Computed values

cubic RhNiP (#216), on the lattice of CuNiP
functional: PBEsol+DMFT
highest long-lived on-site d-electron moment in the paramagnetic (PM) phase: 0.055 Bohr magnetons
highest instantaneous on-site magnetic moment of the d electrons: 1.195 Bohr magnetons
effective mass enhancement: 1.172

rhombohedral Sr2LaTaO6 (#148)
functional: SevenNet-l3i5+D3(BJ) (machine-learned potential)
V/N: 15.3 Å3/atom